{"compound": "BaMnN3", "space_group": "Cmcm", "method": "HSE06", "calculated band gap [eV]": 0.00}
{"compound": "Mg2Y2AgAu3", "space_group": "I4mm", "method": "HSE06", "calculated band gap [eV]": 0.00}
{"compound": "GaBrI2", "space_group": "P-1", "system": "under 2 GPa", "method": "r2SCAN+D3(BJ)", "calculated band gap [eV]": 2.01}
{"compound": "Zr2CuZn", "space_group": "P4/mmm", "method": "r2SCAN", "calculated band gap [eV]": 0.00}
{"compound": "SrPdF6", "space_group": "Fm-3m", "system": "+2% biaxial strain in the (001) plane", "method": "HSE06", "calculated band gap [eV]": 4.46}
{"compound": "barium metaplumbate (BaPbO3)", "space_group": "Imma", "method": "GW (G₀W₀@r2SCAN)", "remark": "doubtful", "calculated band gap [eV]": 0.78}
{"compound": "ordered Mg0.5Hg0.5Te", "space_group": "R3m", "method": "revM06", "calculated band gap [eV]": 2.51}
{"compound": "In5GaP5As", "space_group": "P3m1", "system": "+1% equibiaxial strain in (11-20)", "method": "LDA", "calculated band gap [eV]": 0.00}
{"compound": "Cs2Pd2PtSe4", "space_group": "Fmmm", "system": "-0.75% biaxial strain in the (010) plane", "method": "HSE06", "calculated band gap [eV]": 1.86}
{"compound": "In2Ga2AsP2Sb", "space_group": "P2", "method": "optB88-vdW", "calculated band gap [eV]": 0.00}
{"compound": "Mg2LaCu2", "space_group": "I4/mmm", "method": "vdW-DF-cx", "calculated band gap [eV]": 0.00}
{"compound": "BaCa2LaCu", "space_group": "P4/mmm", "method": "HSE06", "calculated band gap [eV]": 0.00}
{"compound": "epsilon1-copper germanide", "system": "-1% uniaxial deformation along [001]", "method": "vdW-DF3-opt1", "calculated band gap [eV]": 0.00}
{"compound": "PtPdSe4", "space_group": "C2/m", "system": "+1.5% equibiaxial strain in (100)", "method": "HSE06+D3(BJ)", "calculated band gap [eV]": 0.00}
{"compound": "CdSnBr4", "space_group": "C2/m", "method": "HSE06", "calculated band gap [eV]": 2.96}
{"compound": "LaPtBr", "space_group": "P-3m1", "method": "HSE06+D3(BJ)", "calculated band gap [eV]": 1.52}